Crystal	Symmetry	System	Method	Remark	Result
amorphous In-Zn oxide (In:Zn = 2:1)	-	Zn atom (bonded to 4 O; to 5 O without the defect; 2.41 Å from the defect) at an O vacancy (charge +2; the missing O was bonded to 3 In and 1 Zn; nearest metals In at 2.0 Å, Zn at 2.4 Å, In at 2.5 Å, In at 2.6 Å and Zn at 3.2 Å)	LAK on r²SCAN geometries	such values missed their lab check; a learned potential made the glass	⁶⁷Zn quadrupolar coupling constant C_Q -21.4 MHz
Zn,Mo co-doped antipolar orthorhombic Pbca ZrO₂ with 6.25% Zn and 6.25% Mo on the cation sites	-	stress-free, one quasi-random Zr28Zn2Mo2O64 cell	r²SCAN+rVV10	-	cell volume per cation 33.25 Å^3
alpha-aluminum oxide	-	vacancy–C complex (V(O)–C(O)), net spin 1 μB at charge -1 and 0 μB at charge -2, in a metastable form at charge -2	DFT-HSE06	such values missed their lab check	luminescence band width at 0 K for capture of an electron by the defect with charge -1 0.69 eV; emission linewidth at 0 K for hole capture by the -2 charge state 0.59 eV
Al₀.₆₇Sc₀.₃₃N in the flat-layer P6_3/mmc-type hexagonal structure (planarity imposed), with Mg on 4.17% and Hf on 4.17% of cation sites	-	stress-free, one quasi-random Al28Sc16Hf2Mg2N48 cell	r²SCAN+rVV10	-	effective coordination number of Mg 4.6; d_mean(Mg), bond length 2.123 Å; effective coordination number of N 4.6; d_mean(N), bond length 2.029 Å
C-type yttria	-	N–Ca complex (N(O)–Ca(Y)), in its lowest form at each charge	DFT-HSE06	the supercell may bias an open shell's anisotropy; its two charges lie on unlike sites or axes; not checked against measurements	CTL (+1/-1) referenced to the valence band edge, cell volume changed hydrostatically by -1.5% 2.172 eV; CTL (+1/-1) referenced to the valence band edge, cell volume changed hydrostatically by +1.5% 2.144 eV; E_v-referenced +1/-1 charge-state transition energy at -2% biaxial strain in the (001) plane, most favourable orientation 2.252 eV; E_v-referenced +1/-1 charge-state transition energy at +2% biaxial strain in the (001) plane, most favourable orientation 2.140 eV; Fermi level above E_V at which the stable charge state changes between +1 and -1, for the lowest-energy defect orientation at -1% strain under uniaxial stress along [110] 2.193 eV; Fermi level above E_V at which the stable charge state changes between +1 and -1, for the lowest-energy defect orientation at +1% strain under uniaxial stress along [110] 2.153 eV
amorphous InGaZnO₄ with a surface OH density of 6.9 nm⁻²	-	band of the bend of OH bonded to Ga and In (mixed with the W-F stretch of F bonded to W; the 4th highest in wavenumber of 4 such; one mode per cell) at the reacting site after the step O-H* + O-WF5* → (O)2WF4* + HF (earlier: WF6 binds at O-H and loses F as HF), 1.2 nm² cell	r²SCAN+rVV10	not checked against measurements; one small patch, and a learned potential made the glass; the product may have lower forms	infrared intensity per cell for polarization perpendicular to the surface 2.4 km/mol
aqueous cleavage of the Si-Si bond of SiF-Si at a corner of a ten-atom cage cut from silicon and capped with H, as on a (111) face (a cluster model of silicon) by water (helped by H3PO4)	-	3 further explicit waters, etchant at 1 mol/L, associative path	PBE0-D3(BJ)/SMD//B3LYP-D4	this method missed its lab check	effective activation Gibbs energy at 25 °C (maximum rise above the lowest preceding minimum, reactants included) 106.1 kJ/mol; per-bond log10 TST rate (rate in s⁻¹) for 1 M etchant at T = 25 °C -5.8
rock salt lead(II) selenide	Fm3̄m, no. 225	Zn interstitial defect, in the growth that favours it most, with chemical potentials relative to the elements of -0.32 eV for Zn	r²SCAN+rVV10 with HSE06 band edges + a hydrogenic model with r²SCAN's band mass	a lower state may be missing; not checked against measurements	defect formation energy ΔH_D,q (q = +1, E_F = E_V) 0.85 eV; defect formation energy ΔH_D,q (q = 0, E_F = E_V) 1.57 eV
Zn4SeS3	P-43m	Bi on Se's site, an ordered alloy	DD-RSH-CAM	this charge state isn't settled	d_min(Bi–S), q = +5 2.50 Å; Δr(Bi) from the lattice site, q = +5 1.86 Å; d_min(Bi–S), q = +4 2.55 Å; Δr(Bi) from the lattice site, q = +4 1.58 Å; d_min(Bi–Zn), q = +2 2.88 Å; Δr(Bi) from the lattice site, q = +2 0.03 Å
low quartz (silicon dioxide)	-	N–Hf complex (N(O)–Hf(Si)), charge +2, spin 1/2, about C1 symmetry, nucleus: Si with 4 O at 1.58 to 1.74 Å, 2.74 Å from the atom with the most spin	DFT-HSE06	-	net unpaired spin inside the atomic Voronoi polyhedron 0.003 electrons; integrated s spin density inside the atomic PAW sphere -0.001 electrons; site-projected net spin of p character (PAW sphere) -0.001 electrons; integrated d spin density inside the atomic PAW sphere 0.002 electrons
aqueous Si-O bond cleavage of Si(OH)₃-OAl(OH)₃⁻ (Al silicate cluster model) by OH⁻	-	3 further explicit waters, etchant at 1 mol/L, associative path	ωB97M-V/SMD//B3LYP-D4	this method missed its lab check; continuum solvation is poor at so high a charge; includes the metal's uptake of water; the metal may hold too few waters; forms with a further bridge, which can be much lower, were left out	electronic energy of the addition intermediate Int2 relative to the separated-reactant asymptote -44.5 kJ/mol; electronic energy of the third saddle point (Si-O breaking) relative to the separated-reactant limit -29.5 kJ/mol
a Si dangling bond (backed by two C and one O) near the interface of SiO2 on 3C-SiC(001)	-	0.7 Å into the 3C-SiC from interface 1	TASK	one site in one model; the same calculation in HSE06 failed its lab check	disproportionation energy U_eff for 2 D^q → D^(q+1) + D^(q−1), q = 0 1.67 eV
GaAs (F-43m) at a substitutional Y doping level of 6.9×10²⁰ cm⁻³ (Ga-site dopant fraction x = 3.12%)	-	periodic array of neutral dopants, at the undoped r2SCAN lattice, no spin-orbit coupling	TASK on r²SCAN geometries	not checked against measurements	doping-induced valence band edge shift (aligned at the host cores) -0.055 eV; retained spectral weight at the valence band maximum (VBM) 98 %; atom-projected weight of Y at the valence band edge E_V 3.1 %; CBM shift upon doping, with host-core alignment 0.012 eV; band-unfolding weight of the CBM state 89 %; CBM weight on Y 0.1 %
protonolysis reaction MoCl₄(g) + PH₃(g) → Mo(PH₂)Cl₃(g) + HCl(g)	-	-	r²SCAN-D4//ωB97X-D3(BJ)	the same calculation in ωB97M-V missed its lab check on activation energies	transition-state enthalpy relative to the separated reactants at 298 K for the triplet pathway 73.6 kJ/mol
otherwise uncovered (110) surface of GaP	-	reaction CH3* → CH3(g) (desorption of a radical) at a surface Ga atom, a neighbouring P bears nothing, 1.25 nm² cell	r²SCAN+rVV10	not checked against measurements	desorption energy, ΔE_des 1.27 eV
GaF3(01-12) at its sixfold site	-	reaction Ga* + 3 F* + 3 HCOOH(g) → Ga vacancy + Ga(HCOO)3(g) + 3 HF(g) at a top Ga atom (originally bonded to 6 F), 2.01 nm² cell	HSE06-D3(BJ)//r²SCAN+rVV10	r2SCAN+rVV10 missed its lab check on which materials etch	energy of the overall reaction per atom removed 3.52 eV
planar-constrained layered-hexagonal Zn₀.₆₇Mg₀.₃₃O:Se (Se on 4.17% of anion sites)	-	stress-free, one quasi-random Zn32Mg16O46Se2 cell	DFT-r2SCAN	not checked against measurements	a-axis lattice constant 3.466 Å; cell length c 4.475 Å
pristine Ir(111)	-	band of the twist of CH2 bonded to two C (mixed with the bend of CH bonded to two C and Ru; wag of CH2 bonded to C and Ir; the lower in wavenumber of 2 such; one mode per cell) at the reacting site after the step Ru(EtCp)2 → C14H17Ru* + H* (Ru(EtCp)2 dissociates at a C-H bond of an ethyl's CH3), 1.0 nm² cell	r²SCAN+rVV10	such values missed their lab check in r2SCAN+rVV10; the product may have lower forms	harmonic frequency 1086 cm⁻¹
antipolar orthorhombic Pbca Hf₀.₅Zr₀.₅O₂ with a calcium cation fraction of 6.25% and a compensating oxygen-vacancy concentration of 3.12% of O sites	-	clamped to the polar phase's (111) plane at +2% biaxial strain, in its own lowest orientation, one quasi-random Hf15Zr15Ca2O62 cell	DFT-r2SCAN	not checked against measurements	shortest pseudocubic lattice parameter 5.080 Å; b_pc (a_pc ≤ b_pc ≤ c_pc) 5.156 Å; largest pseudocubic lattice parameter 5.309 Å
ZrCl₄ on hydroxylated SrO-terminated tetragonal SrTiO₃(001) with 3.3 μ2-OH (Sr–OH–Sr) and 3.3 lattice OH per nm²	-	coverage 0.83 per nm², intact	r²SCAN+rVV10	the real surface's reconstruction is left out; the surface is metastable, as it has a lower form; a bond of the surface opens	shortest bond length between an Cl atom of the adsorbate and an Sr atom of the surface 2.91 Å; shortest bond length between an Zr atom of the adsorbate and an O atom of the surface 2.03 Å; largest Δr(Zr–Cl) upon adsorption 0.196 Å
bare GaAs(110)	-	surface Ga atom (bonded to 3 As, and to O of the adsorbate; 0.5 Å below the adsorbate-free surface's top heavy atom) beside intact adsorbed H2O, coverage 0.74 per nm²	PBEsol ΔSCF on r²SCAN+rVV10 geometries	its lab check passed, but had no case like this	Ga 2p3/2 core-level shift with respect to the substrate line 0.19 eV
CH₂CH₂OH on CO/Ru(0001) at a precoverage of 9.8 CO/nm²	-	1.02 nm² cell	RPBE//rev-vdW-DF2	the same calculation in rev-vdW-DF2 missed its lab check on clean surfaces	formation energy w.r.t. CH₄(g) + H₂O(g) + H₂(g) 3.14 eV; change in E_ads with respect to the pristine surface (positive = less strongly bound) 0.64 eV
rhombohedral LAO	R3̄c, no. 167	vanadium at the Al position, in the growth that favours it most, with chemical potentials relative to the elements of -0.05 eV for V and -1.64 eV for Al	r²SCAN with HSE06 band edges	not checked against measurements	defect formation energy ΔH_D,q (q = +2, E_F = E_V) -4.89 eV; defect formation energy ΔH_D,q (q = +1, E_F = E_V) -2.74 eV; defect formation energy ΔH_D,q (q = 0, E_F = E_V) 0.28 eV; defect formation energy ΔH_D,q (q = -1, E_F = E_V) 4.51 eV; defect formation energy with E_F halfway between the VBM and CBM -0.08 eV
reaction SiH₄* + Br* → SiH₃* + HBr* on Si-terminated Mo₅Si₃(110)	-	-	optB88-vdW//rev-vdW-DF2	not checked against measurements	surface reaction energy ΔE, each adsorbate in its own cell 1.25 eV